Simulation summary

Q: What does r2SCAN give for pseudobrookite TiFe2O5?
A: The largest spin moment on one atom is 4.110 μB.

Q: What does HSE06 give for TiVO4 (Cmmm)?
A: The largest spin moment on one atom is 0.793 μB.

Task: estimate the PBEsol result for MnSe (I-4m2, no. 119).
Answer: largest spin moment on one atom 3.773 μB

Q: What does BLYP give for MnSeO4 (Cmcm, no. 63) (remark: not the ground state)?
A: The largest spin moment on one atom is 4.429 μB.
Experiment gives it an ordered moment of 4.76 μB (α, NiSO4 type, for Mn, 5 K, neutron diffraction).

Task: estimate the PBE+U result for Mn2V2O5F7 (C2, no. 5).
Answer: largest spin moment on one atom 3.640 μB

Task: estimate the PBE+U result for Co2Na2KO4 (Fdd2, no. 43).
Answer: largest spin moment on one atom 2.890 μB

Q: What does LDA give for IrNi (P4/mmm) (on the lattice of CoNi)?
A: The largest spin moment on one atom is 0.000 μB.

Task: estimate the r2SCAN result for NiFeCd2O5 (Ima2, no. 46).
Answer: largest spin moment on one atom 3.960 μB

Task: estimate the r2SCAN result for TaFeSn2O6 (Fm-3m, no. 225) (remark: not the ground state).
Answer: largest spin moment on one atom 4.144 μB

Task: estimate the LDA result for CaMn2SbBi (P3m1, no. 156).
Answer: largest spin moment on one atom 3.266 μB

Task: estimate the PBEsol result for Mn2PCl (Cm, no. 8).
Answer: largest spin moment on one atom 3.678 μB

Q: What does PBE+U give for FeCu6O4 (P42/nmc, no. 137)?
A: The largest spin moment on one atom is 3.700 μB.